Computed values

crystal, symmetry, system, method, result, lab value
Sb3AsTe6, P21/m, (20-3) surface, r2SCAN+D4, surface energy 0.19 J m⁻², -
SrCa7Ta12O38, R3, (10-14) surface plane, DFT (r2SCAN), surface energy 0.98 J m⁻², -
LaRuGa3, Pm-3m, -, r2SCAN+rVV10, site magnetic moment (max.) 0.07 Bohr magnetons; spontaneous magnetization 0.01 T; magnitude of the spin polarisation P at the Fermi energy 21 %, -
B1 manganese(II) oxide, -, -, r2SCAN+U+rVV10, mass density 5.43 g/cm3, density 5.46 g/cm³ (298 K)
Sr5Ga6O14, P21/c, -, "the study of doping limits (r2SCAN, against HSE06's band edges)", n-type doping limit below the conduction band minimum 0.53 eV, -
Ti2NbBi, P4/mmm, -, DFT (r2SCAN), volume 18.9 Å³/atom, -
HgSb2, I4122, (100) surface, r2SCAN+rVV10, workfunction 4.49 eV, -
Sc4Ni3Ir, Im-3m, "(211) surface plane, no spin", DFT (r2SCAN), surface energy 1.67 J m⁻², -